Computed values

compound & case & theory & remark & result \\
\hline
the aqueous oxidation of the Si-Ge bond of SiF3-Ge(SiH3)3 (a cluster model of SiGe) by H2O2 & 3 further explicit waters, etchant at 1 mol/L, multistep oxidation & LC-ωPBE-D3(BJ)/SMD//B3LYP-D4 & this method missed its lab check; ωB97M-V's barriers for Ge and SiGe are far above those from measured etch rates & free energy of activation ΔG$_{act}$ (25 °C, max. rise from reactants or any prior minimum) 74.1 kJ mol⁻¹; log10 of the per-bond transition state theory rate in s⁻¹ at 25 °C in 1 M etchant -0.2 \\
O diffusion along the Ru(0001)/N-terminated TiN(111) coincidence interface & lattices matched 16:13 by surface cells, in-plane rotation 13.9°, TiN lattice strained to fit by 0.3% and 0.3% & GGA-PBEsol & the same calculation in r2SCAN missed its lab check; an idealized interface; some host atoms leave their sites in the lowest form & ΔE for moving the solute from its most stable bulk Ru site to the segregation site (negative = downhill) -1.95 eV \\
a-In-Ga-O (cation ratio In:Ga = 1:5) & Ga atom (bonded to 3 O and 1 H; to 4 O without the defect; 1.52 Å from the defect) at an O vacancy holding one H (charge +1; as H on metal; the missing O was bonded to 3 Ga; nearest metals Ga at 1.5 Å, Ga at 1.9 Å, Ga at 3.4 Å, Ga at 3.6 Å and Ga at 3.6 Å) & r²SCAN & not checked against measurements; a learned potential made the glass; includes a lasting rearrangement of the glass; without the cell's charged background, about 0.2 eV higher per unit of positive charge; with the core hole its sign may differ & initial-state Ga 1s core-level shift (CLS) from the mean Ga binding energy in the defect-free film 0.26 eV; initial-state chemical shift of the Ga 1s XPS binding energy from the same atom's defect-free value 0.23 eV \\
Pd occupying a single Si vacancy 3.1 Å below the δ-Ni$_{2}$Si(100) surface with Ni termination & axis convention b < a < c & rev-vdW-DF2 & a whole plane shifted sideways, so it may depend on the slab's size & height of Pd relative to the top atomic plane of the clean surface -2.94 Å; Pd displacement from the ideal lattice site 0.17 Å; d$_{min}$(Pd–Ni) 2.41 Å; d$_{min}$(Pd–Si) 2.50 Å; net charge on palladium (Bader partitioning) -0.40 e; largest shift in a host atom's position 0.69 Å \\